Formula, System, Functional, Remark, Result
bare Mo(110) surface, "reaction Hf(NMe2)4 → Hf(NMe2)3* + NMe2* (Hf(NMe2)4 = tetrakis(dimethylamido)hafnium) at a full inhibitor layer of ethanol (bound by EtOH → C2H5O* + ½ H2; 5.9 per nm²), supercell area 1.54 nm², p_gas = 10 Pa", transition-state theory on optB88-vdW//r2SCAN+rVV10, "not checked against measurements; a product has no bond to the surface, and might desorb; the product can fall back, so it assumes a further step that takes 1 s; with estimated vibrations", "log10 of the net rate per site in s⁻¹, ignoring competing reactions (150 °C) -36.2; log10 of the net rate per site in s⁻¹, ignoring competing reactions (250 °C) -32.9; log10 of the net rate per site in s⁻¹, ignoring competing reactions (350 °C) -30.7"
a-SiO2 slab with 4.1 surface OH per nm², "reaction O-H* + Ru(tmm)(CO)3 → O-Ru(CO)3(tmm·H)* (Ru(tmm)(CO)3 = tricarbonyl(trimethylenemethane)ruthenium) at a full inhibitor layer of trimethoxy(phenyl)silane (bound by SiPh(OMe)3 + H* → SiC8H11O2* + CH4O; 2.1 per nm²), supercell area 1.45 nm², p_gas = 10 Pa", transition-state theory on ωB97M-V//r2SCAN+rVV10, "not checked against measurements; one patch of a glass that a learned potential made; the product can fall back, so it assumes a further step that takes 1 s; the slab has a lower form; with estimated vibrations", "log10 of the net rate per site in s⁻¹, ignoring competing reactions (150 °C) -13.2; log10 of the net rate per site in s⁻¹, ignoring competing reactions (250 °C) -13.4; log10 of the net rate per site in s⁻¹, ignoring competing reactions (350 °C) -13.5"
bare Ru(0001) surface, "reaction Ru(tmm)(CO)3 → Ru(tmm)(CO)2* + CO* (Ru(tmm)(CO)3 = tricarbonyl(trimethylenemethane)ruthenium) at a full inhibitor layer of methanesulfonic acid (bound by MeSO3H → CH3SO3* + ½ H2; 5.7 per nm²), supercell area 1.57 nm², p_gas = 10 Pa", transition-state theory on r2SCAN+rVV10, "not checked against measurements; a structure isn't fully relaxed; an inhibitor lifts off the surface, over an unknown barrier; from a constrained structure, not a true saddle; includes a rearrangement of the surface; the final products' energy is unknown; the inhibitors move aside, over an unknown barrier; with estimated vibrations", "log10 of the net rate per site in s⁻¹, ignoring competing reactions (150 °C) -54.9; log10 of the net rate per site in s⁻¹, ignoring competing reactions (250 °C) -44.6; log10 of the net rate per site in s⁻¹, ignoring competing reactions (350 °C) -37.6"
β-Si3N4(0001) with 6.0 OH and 6.0 NH per nm², "reaction O-H* + Ru(dmbd)(CO)3 → O-Ru(CO)3(dmbd·H)* (Ru(dmbd)(CO)3 = tricarbonyl(2,3-dimethylbutadiene)ruthenium), 1.50 nm² cell, gas at 10 Pa", transition-state theory on r2SCAN+rVV10, "this method missed its lab check on sticking probabilities; the product can fall back, so it assumes a further step that takes 1 s; the saddle may be that of another motion; the slab has a lower form", "log10 of the net rate per site in s⁻¹, ignoring competing reactions (150 °C) -10.7; log10 of the net rate per site in s⁻¹, ignoring competing reactions (250 °C) -11.5; log10 of the net rate per site in s⁻¹, ignoring competing reactions (350 °C) -12.1; log10 of the net rate per site in s⁻¹, ignoring competing reactions (450 °C) -12.5"